At the HSE06 with spin–orbit coupling level, the interface of GaAs with Al0.125Ga0.875As0.75P0.25 (substrate: GaAs(001)) shows an electron barrier from the first layer into the second of 0.201 eV, a hole barrier from the first layer into the second of 0.147 eV, a calculated first layer's gap of 1.30 eV and a calculated second layer's gap of 1.65 eV.
According to HSE06 with spin–orbit coupling, the interface of Hg0.5625Zn0.1875Cd0.25S0.75Se0.25 with Hg0.0625Zn0.125Cd0.8125Se (substrate: InP(001)) has an electron barrier from the first layer into the second of 0.458 eV, a hole barrier from the first layer into the second of -0.166 eV, a calculated first layer's gap of 0.985 eV and a calculated second layer's gap of 1.28 eV.
According to HSE06 with spin–orbit coupling, the interface of GaAsSb (Sb content 18.75%) with AlAs (substrate: GaAs(001)) has an electron barrier from the first layer into the second of 0.0790 eV, a hole barrier from the first layer into the second of 0.903 eV, a calculated first layer's gap of 0.989 eV and a calculated second layer's gap of 1.97 eV.
At the HSE06 with spin–orbit coupling level, the interface of MgZnO (Mg content 25%) with Mg0.0625Cd0.0625Zn0.875O (substrate: GaN(0001)) shows an electron barrier from the first layer into the second of -0.449 eV, a calculated first layer's gap of 3.02 eV and a calculated second layer's gap of 2.41 eV.
According to HSE06 with spin–orbit coupling, the interface of InAsP (P content 25%) with InAsP (P content 62.5%) (substrate: InAs0.75P0.25(001)) has an electron barrier from the first layer into the second of 0.162 eV, a hole barrier from the first layer into the second of 0.114 eV, a calculated first layer's gap of 0.544 eV and a calculated second layer's gap of 0.820 eV.
According to HSE06 with spin–orbit coupling, In0.5Al0.125Ga0.375As0.6875P0.3125/In0.875Ga0.125P on GaAs(001) has an electron barrier from the first layer into the second of -0.0311 eV, a hole barrier from the first layer into the second of 0.311 eV, a calculated first layer's gap of 1.21 eV and a calculated second layer's gap of 1.49 eV.
At the a dielectric-dependent hybrid with spin–orbit coupling level, the interface of β-Al1.25In0.5Ga0.25O3 with β-(In0.125Ga0.875)2O3 (substrate: β-Ga2O3(−201)) shows an electron barrier from the first layer into the second of -0.668 eV, a calculated first layer's gap of 5.59 eV and a calculated second layer's gap of 4.87 eV.
According to a dielectric-dependent hybrid with spin–orbit coupling, the interface of β-AlGaO3 with β-(Al0.125Ga0.875)2O3 (substrate: β-AlGaO3(010)) has an electron barrier from the first layer into the second of -0.890 eV, a calculated first layer's gap of 6.41 eV and a calculated second layer's gap of 5.47 eV.
At the HSE06 with spin–orbit coupling level, the interface of GaAsSb (Sb content 6.25%) with GeSn (Sn content 12.5%) (substrate: GaAs(110)) (remark: this method failed a lab check: barrier for electrons) shows an electron barrier from the first layer into the second of -0.148 eV.
According to HSE06 with spin–orbit coupling, the interface of ZnS with GaP (substrate: GaP(110)) (remark: this method failed a lab check: barrier for electrons) has an electron barrier from the first layer into the second of 0.0365 eV.
According to HSE06 with spin–orbit coupling, In0.4375Al0.5625As/GaAs0.25Sb0.75 on InP(001) has an electron barrier from the first layer into the second of 0.0540 eV, a hole barrier from the first layer into the second of -0.948 eV, a calculated first layer's gap of 1.53 eV and a calculated second layer's gap of 0.634 eV.
According to HSE06 with spin–orbit coupling, GaN/Al0.0625Ga0.9375N on GaN(10−10) has an electron barrier from the first layer into the second of 0.0632 eV, a calculated first layer's gap of 3.22 eV and a calculated second layer's gap of 3.32 eV.